Simulation summary

r2SCAN predicts that Y2FeCo3Si4 [P-4m2] has a partial DOS of Y 4d states at EF per eV and Y atom of 0.44, a partial DOS of Fe 3d states at EF per eV and Fe atom of 0.77, a partial DOS of Co 3d states at EF per eV and Co atom of 0.55 and a partial DOS of Si 3p states at EF per eV and Si atom of 0.15. r2SCAN predicts that Nb2V3Ru [R-3m] has a partial DOS of Nb 4d states at EF per eV and Nb atom of 0.59, a partial DOS of V 3d states at EF per eV and V atom of 0.82 and a partial DOS of Ru 4d states at EF per eV and Ru atom of 0.41. r2SCAN predicts that Y3Pt12Sb [P4/mmm] has a partial DOS of Y 4d states at EF per eV and Y atom of 0.14, a partial DOS of Pt 5d states at EF per eV and Pt atom of 0.58, a partial DOS of Sb 5s states at EF per eV and Sb atom of 0.012 and a partial DOS of Sb 5p states at EF per eV and Sb atom of 0.15. r2SCAN predicts that ScNiSb [P63/mmc] has a partial DOS of Sc 3d states at EF per eV and Sc atom of 0.55, a partial DOS of Ni 3d states at EF per eV and Ni atom of 0.63, a partial DOS of Sb 5s states at EF per eV and Sb atom of 0.006 and a partial DOS of Sb 5p states at EF per eV and Sb atom of 0.29. r2SCAN gives La2Rh3Si [R-3m] a partial DOS of La 5d states at EF per eV and La atom of 0.38, a partial DOS of La 4f states at EF per eV and La atom of 0.074, a partial DOS of Rh 4d states at EF per eV and Rh atom of 0.32 and a partial DOS of Si 3p states at EF per eV and Si atom of 0.36. r2SCAN predicts that Zr5Co2Au2 [Cmce] has a partial DOS of Zr 4d states at EF per eV and Zr atom of 0.99, a partial DOS of Co 3d states at EF per eV and Co atom of 0.61 and a partial DOS of Au 5d states at EF per eV and Au atom of 0.093. r2SCAN gives Zr4GeC2 [Cmcm] a partial DOS of Zr 4d states at EF per eV and Zr atom of 0.60, a partial DOS of Ge 4s states at EF per eV and Ge atom of 0.009, a partial DOS of Ge 4p states at EF per eV and Ge atom of 0.21 and a partial DOS of C 2p states at EF per eV and C atom of 0.12. r²SCAN+rVV10 predicts that BaCaSb4 [Pm] has a partial DOS of Ba 5d states at EF per eV and Ba atom of 0.045, a partial DOS of Ca 3d states at EF per eV and Ca atom of 0.037, a partial DOS of Sb 5s states at EF per eV and Sb atom of 0.006 and a partial DOS of Sb 5p states at EF per eV and Sb atom of 0.049.